Task: estimate the DFT (r2SCAN) result for SrNiAl9 (space group P6_3/mmc, No. 194).
Answer: C11 119 GPa, C12 48.2 GPa, C13 49.4 GPa, C33 179 GPa and C44 54.1 GPa

Task: estimate the DFT (r2SCAN) result for ordered Hf0.5Zr0.5B2 (space group Pmmm, No. 47).
Answer: C44 263 GPa, C55 271 GPa and C66 263 GPa

Task: estimate the DFT (r2SCAN) result for PbSn(PO4)2 (space group P2_1/c, No. 14).
Answer: C46 0.1 GPa

Q: What does r2SCAN+rVV10 give for C16H11ClOSe (space group P-1, No. 2)?
A: The C45 is 1.2 GPa, the C46 is -1.6 GPa and the C56 is 2.1 GPa.

Task: estimate the DFT (r2SCAN) result for Bi2B8O15 (space group P2_1, No. 4).
Answer: C44 26.9 GPa, C55 43.9 GPa, C66 4.6 GPa, C15 -21.1 GPa, C25 1.9 GPa and C35 -39.3 GPa

Q: What does DFT (r2SCAN) give for YCoGe3 (space group Cmmm)?
A: The C44 is 56.5 GPa, the C55 is 55.7 GPa and the C66 is 64.4 GPa.

Q: What does DFT (r2SCAN) give for MnFeB (space group Cmcm)?
A: The C11 is 313 GPa, the C12 is 124 GPa, the C13 is 137 GPa, the C22 is 364 GPa, the C23 is 112 GPa and the C33 is 383 GPa.

Task: estimate the r2SCAN+rVV10 result for C28H22N2Nd2O18 (space group P-1, No. 2).
Answer: C24 -4.2 GPa, C25 6.3 GPa, C26 0.2 GPa, C34 -16.6 GPa, C35 25.4 GPa and C36 -11.8 GPa

Q: What does DFT (r2SCAN) give for IrTeSe2 (space group P1, No. 1)?
A: The C45 is -2.3 GPa, the C46 is 1.9 GPa and the C56 is -0.6 GPa.

Task: estimate the DFT (r2SCAN) result for Y6GeTe2S3 (space group C2/m).
Answer: C46 19.7 GPa

Task: estimate the DFT (r2SCAN) result for CaAu12 (space group I4/mmm, No. 139).
Answer: C11 174 GPa, C12 107 GPa, C13 114 GPa, C33 123 GPa, C44 25.6 GPa and C66 11.2 GPa

Q: What does r2SCAN+U give for Sr3LaMn2Ti2O12 (space group R-3m, No. 166)?
A: The C11 is 334 GPa, the C12 is 106 GPa, the C13 is 105 GPa, the C33 is 349 GPa, the C44 is 112 GPa and the C14 is -3.5 GPa.